Calculated properties

* α-cristobalite SiO2(101) with 4.9 single silanols per nm², etch step (*O)SiF3 + HF(g) + NH3(g) → *OH + NH3(g) + SiF4(g) (HF breaking the last Si-O back bond, with NH3 as the proton's relay), 1.63 nm² cell: RPBE//r2SCAN+rVV10 (remark: r2SCAN+rVV10 missed its lab check on barriers; a barrierless path may exist; a higher saddle may lie on the way; a lower path may exist; the saddle covers only a later part of the step; the saddle covers only part of the step) reverse barrier height (from an intermediate state) 0.36 eV